compound  space group  system  method  result
Nb$_4$InC$_2$O  P$\bar{6}$m2  -  r2SCAN  ab-plane electron-phonon resistivity at 300 K 33.13 μΩ·cm; e-ph resistivity at 300 K (I ∥ c) 213.7 μΩ·cm; electron-phonon coupling constant λ 0.846; electron mean free path (EMFP) at 300 K 3.058 nm
Mg2SeTe  P3m1  -1.5% biaxial strain in the (0001) plane  r2SCAN  atomic volume 29.3 Å^3/atom
Fe$_3$Co$_4$Ge  P4/mmm  -  HLE17  net magnetic moment μ 1.91 Bohr magnetons per atom
AuSnBi  F$\bar{4}$3m  -  TM  enthalpy of formation -0.05 eV atom⁻¹